Calculated properties

According to r2SCAN-D4//PBE0-D3(BJ), the gas-phase reaction BiH2(vinyl) → BiH2 + vinyl (remark: not checked against measurements) has a bond dissociation enthalpy at 298 K of 213.3 kJ mol⁻¹.
According to CCSD(T)//PBE0-D3(BJ), the gas-phase reaction HfI(OMe)3 → Hf(OMe)3 + I (remark: not checked against measurements) has a bond dissociation enthalpy at 298 K of 378.0 kJ mol⁻¹.